Calculated properties

optB88-vdW//rev-vdW-DF2 predicts that TiF4 on Ti-covered, Si-terminated TiSi2(111) (C54 phase, Ti coverage 17.6 nm⁻²) (cell cross-section 1.36 nm^2) (remark: the same calculation in rev-vdW-DF2 missed its lab check on clean surfaces; the program warned about an electronic state) has an E_ad (negative = bound) of -4.72 eV. rev-vdW-DF2 predicts that CH3CHNH adsorbed on Rh(111) has a minimum adsorbate–surface C–Rh distance of 2.09 Å, a minimum adsorbate–surface N–Rh distance of 2.06 Å, a d_max(C-H) within the adsorbate of 1.11 Å, an adsorbate C–C bond length of 1.51 Å, a C-N bond length of the adsorbed species of 1.44 Å and a N-H bond length of the adsorbed species of 1.03 Å. harmonic transition-state theory on r²SCAN+rVV10//rev-vdW-DF2 predicts that the elementary step Ni(CH2CHCH2)* → Ni(CH2CHCH)* + H* on the Ni-terminated (100) surface of δ-Ni2Si (axes b < a < c) (remark: the same calculation in rev-vdW-DF2 missed its lab check on barriers) has a 200 °C forward rate constant, log10(k/s⁻¹) of 5.7, a 300 °C forward rate constant, log10(k/s⁻¹) of 7.0, a 400 °C forward rate constant, log10(k/s⁻¹) of 7.9 and a log10 of the reverse rate coefficient in s⁻¹ per surface site at 300 °C, for unit coverages of the reacting species of 10.4. r2SCAN gives the point defect C_i in baddeleyite-type hafnia (net magnetization 0 μB (q = +4), 1 μB (q = +3), metastable geometry for q = +3) (remark: one charge is never the lowest (negative U); the host also self-traps holes; such energies were too low in their lab check) a vertical optical emission energy, defect to valence band, charge +3 before capture of 2.55 eV. r2SCAN gives a V_O + NH complex near the a-Al2O3/a-In3GaZn2O8 interface (0.4 Å deep in a-In3GaZn2O8, measured from interface 1) (remark: one site in one model; the glass itself may hold the carrier; includes a wider rearrangement of the stack; the same calculation in HSE06 missed its lab check) an ε(+3/0) − E_VBM, a-In3GaZn2O8 of 0.65 eV. RPBE gives V_AlV_Re in orthorhombic ReAl6 (No. 63) (remark: the same calculation in r2SCAN missed its lab check on diffusion in compounds; a lower path may exist; may depend on the cell's size) a migration barrier along c of 2.71 eV and a Q∥c (formation plus migration), stoichiometric crystal at 300 °C of 4.40 eV. PBE0-D3(BJ) on r²SCAN+rVV10 geometries predicts that the reaction Si-O + H2O → Si-OH + H-O of one molecule with one Si-O bond in non-crystalline Si4O5N2 (at one Si–O–Si linkage of 91°, 1.65 Å breaking bond selected for a low-energy saddle point, target Si bonded to 2 O and 2 N, leaving O to 2 Si) (remark: a learned potential made the glass; the highest of 2 saddles) has a calculated zone-center band gap of the transition-state supercell of 6.05 eV. scalar-relativistic r²SCAN predicts that the Mn + In system (two neutral atoms in free space) (ΔE = E_pair − ΣE_atom, lowest electronic state identified) (remark: not checked against measurements) has an energy relative to the separated atoms at R = 0.3 Å of 7873.6 eV, an energy relative to the separated atoms at R = 0.35 Å of 5300.7 eV, an energy relative to the separated atoms at R = 0.4 Å of 3700.6 eV, an energy relative to the separated atoms at R = 0.45 Å of 2672.0 eV, an energy relative to the separated atoms at R = 0.5 Å of 1969.9 eV and an energy relative to the separated atoms at R = 0.6 Å of 1056.7 eV. rev-vdW-DF2//r²SCAN+rVV10 predicts that the reaction Ru(tmm)(CO)3 → Ru(tmm)(CO)2* + CO (Ru(tmm)(CO)3 = tricarbonyl(trimethylenemethane)ruthenium) at a full inhibitor layer of aniline (bound by aniline + OH* → C6H6N* + H2O; 3.9 per nm²), less one molecule per cell, on amorphous Ta2O5 with 4.7 OH/nm² (simulation cell cross-section 1.27 nm²) (remark: not checked against measurements; one patch of a glass that a learned potential made; the slab has a lower form) has an apparent activation energy relative to the separated reactants of 1.44 eV, a surface reaction barrier starting from the adsorbed state of 1.94 eV, a change in transition-state energy on inhibition, inhibited minus uninhibited, most favourable site on each surface of 0.56 eV, an energy change of reaction from isolated reactants to adsorbed products of 1.14 eV and a reaction energy including product desorption, relative to the separated reactants of 1.26 eV. r²SCAN+rVV10 gives one Au atom on free-standing monolayer 1H-MoS2 with one S vacancy in the upper face (at the transition state for passing through) a signed height from the midplane of the layer, positive above of -0.10 Å, a net Bader charge of Au of -0.34 e, a Hirshfeld moment on Au of 0.04 μB, a total magnetisation of 1 μB, a nearest-neighbor Au–S distance of 2.41 Å and a nearest-neighbor Au–Mo distance of 2.46 Å. PW6B95-D3(BJ)//ωB97X-D3(BJ) predicts that the gas-phase ligand exchange AlCl3 + Al(N(CH3)2)3 → Al(N(CH3)2)Cl2 + Al(N(CH3)2)2Cl (remark: not checked against measurements) has a H(products) − H(reactants) at 298 K of -30.4 kJ mol⁻¹. rev-vdW-DF2 gives the elementary step cyclo-C6* → open-chain C6* over Ir(211) (chain-C6: a chain of bare carbon atoms, ring-C6: a ring of bare carbon atoms) a C···C distance in the TS, breaking bond of 1.89 Å, an imaginary frequency of the transition state (magnitude, rigid slab) of 354 cm-1, a net charge on the adsorbate at the saddle point (Bader partitioning) of -1.19 e and a zero-point vibrational energy correction to the forward reaction barrier of -0.07 eV. ωB97M-V//r²SCAN+rVV10 predicts that an inhibitor layer of 1-hexyne (bound by BuCCH + H* → C6H11*) on amorphous SiO2 with 4.1 OH/nm² (simulation cell cross-section 1.45 nm²) (remark: r2SCAN+rVV10 missed its lab check on layers' densities and losses; one patch of a glass that a learned potential made; the slab has a lower form; this layer may not form) has a maximum coverage before sites run out or added molecules gain over 0.7 eV less than the first of 3.4 molecules per nm². BEEF-vdW on rescaled rev-vdW-DF2 geometries predicts that substitutional Cl at a site 2.1 Å below the Ru(0001) surface (remark: the same calculation in rev-vdW-DF2 missed its lab check on pure metals) has an incorporation energy of Cl in place of Ru (Cl supplied by gaseous HCl minus ½ H2, displaced atom going to crystalline Ru) of 4.49 eV and a solute segregation energy (zero at the corresponding site 4.2 Å deep, negative where this site is more stable) of 0.04 eV. HSE06//r²SCAN+rVV10 gives the reaction 1/2 F2(g) → F(surface) on F/Ge(100), coverage 4.7 F nm⁻², adsorbed on the clean p(2×2) buckled-dimer reconstruction (1.28 nm^2 surface supercell) (remark: r2SCAN+rVV10 missed its lab check on metals) a mean differential reaction energy over the range from zero to this coverage of -3.66 eV and an incremental reaction energy, averaged from 3.1 per nm² up to this coverage of -3.64 eV. harmonic transition-state theory on r²SCAN+rVV10//rev-vdW-DF2 predicts that the reaction CH3CH2CH2CH* → CH3CH2CH2C* + H* on Co/Si-terminated CoSi(100) (remark: the same calculation in rev-vdW-DF2 missed its lab check on barriers; the slab's lower magnetic state isn't used) has a 200 °C forward rate constant, log10(k/s⁻¹) of 6.2, a 300 °C forward rate constant, log10(k/s⁻¹) of 7.5, a 400 °C forward rate constant, log10(k/s⁻¹) of 8.3 and a log10 of the reverse rate coefficient in s⁻¹ per surface site at 300 °C, for unit coverages of the reacting species of 8.4. PBEsol on HSE06 geometries predicts that an O vacancy (charge 0; 2.7 Å into the amorphous SiO2 from the interface; nearest its centre are Si at 1.4 Å, Si at 1.5 Å and O at 2.4 Å) in a stack of SiO2 film on Si3N4 (remark: atoms' shifts narrowly missed their lab check; one small model of the interface) has a defect-induced ΔE_B(O 1s) (initial state, one atom 2.7 Å from the defect center, lower of 2 distinct values there) of -0.05 eV, an initial-state O 1s core-level shift (CLS) in binding energy due to the defect for a single atom at 2.7 Å from its centre (higher in value of 2 inequivalent sites there) of 0.03 eV, an initial-state O 1s binding energy shift due to the defect, for a single atom 3.3 Å from the defect centre of 0.09 eV, a defect-induced ΔE_B(Si 2p) (initial state, averaged over 2 atoms 3.6 Å from the defect center) of -0.04 eV, an initial-state Si 2p binding energy shift due to the defect, for a single atom 3.7 Å from the defect centre of 0.00 eV and an initial-state O 1s binding energy shift due to the defect, for a single atom 3.7 Å from the defect centre of 0.08 eV. ωB97M-V//ωB97X-D3(BJ) gives the unimolecular decomposition of isolated Mo(C6H6)⁺ to C6H6 and Mo⁺ (remark: not checked against measurements) a D(0 K) of 2.20 eV. LDA predicts that O-substituted wurtzite Al0.67Sc0.33N (anion-site fraction 12.5%) with compensating cation vacancies (cation-site fraction 4.17%) (σ = 0, monodomain, single SQS configuration, Al30Sc16N42O6) (remark: not checked against measurements) has a piezoelectric stress coefficient e33 of 2.72 C/m2, a piezoelectric stress coefficient e31 of -0.68 C/m2, a piezoelectric stress coefficient e15 of -0.23 C/m2 and an effective piezoelectric stress coefficient e31,f of a clamped film of -2.66 C/m2. r²SCAN+rVV10 predicts that a surface O atom (bonded to H and 2 Al, and to Zr of the adsorbate; donating 2 H bonds to O; 0.1 Å above the adsorbate-free surface's top heavy atom) beside intact adsorbed Zr(NEtMe)4 on hydroxylated alpha-phase Al2O3 (0001) with 15.3 × 10¹⁴ bridging OH groups per cm² (θ = 0.73 nm⁻²) has an O-H bond distance of 0.98 Å, a shortest O–Al bond length of 1.87 Å, a largest bonded O–Al distance of 2.06 Å, a r(O_surf–Zr_ads) of 2.70 Å and a H···O length of the shortest donated hydrogen bond of 2.07 Å. ωB97M-V/SMD//B3LYP-D4 predicts that the aqueous cleavage of the Ge-Si bond of GeH-Si at a corner of a ten-atom cage cut from silicon and capped with H, as on a (111) face, with Si elsewhere (a cluster model of SiGe) by water (3 additional explicit water molecules, pure water, direct pathway without an adduct, not the lowest path found) (remark: this method missed its lab check; ωB97M-V's barriers for Ge and SiGe are far above those from measured etch rates) has an activation free energy at 25 °C (largest rise from the reactants or any earlier minimum) of 200.3 kJ mol⁻¹. B2GP-PLYP-D3(BJ)//ωB97X-D3(BJ) predicts that the gas-phase dissociative electron attachment e⁻ + GaBr3(OMe2) → GaBr2(OMe2)⁻ (as loosely held pieces) + Br (remark: not checked against measurements) has a 0 K thermochemical threshold energy of 1.21 eV. HSE06 ΔSCF gives an O atom (bonded to 2 Al at 1.69 to 1.71 Å with an angle of 98°; 2.9 Å from the defect's centre; 5.1 Å into the amorphous Al2O3 from the interface at the Ga face (0001) of GaN) at an O vacancy (charge +2; 4.8 Å into the amorphous Al2O3 from the interface at the Ga face (0001) of GaN) in a stack of Al2O3 layer on the (0001) surface of GaN (remark: atoms' shifts narrowly missed their lab check; one small model of the interface; the glass has partly ordered; includes a wider rearrangement of the stack) an O 1s core-electron binding energy shift (ΔCEBE), zeroed at the interior average of the amorphous Al2O3 film without the defect of -1.29 eV. PBE0-D3(BJ) on r²SCAN+rVV10 geometries predicts that the reaction Si-O + HBr → Si-Br + H-O of one molecule with one Si-O bond in methylated silica glass (SiCOH) with three Si atoms for every two methyl groups (simulation cell Si27C18O45H54) (one typical bond, r = 1.61 Å, θ(Si–O–Si) = 145°, nearest neighbors of attacked Si: 4 O, of leaving O: 2 Si) (remark: the same calculation in r2SCAN+rVV10 missed its lab check on reaction energies; the glass is a bond-switching model) has an energy of the product minus that of the free molecule plus the empty glass of 0.55 eV.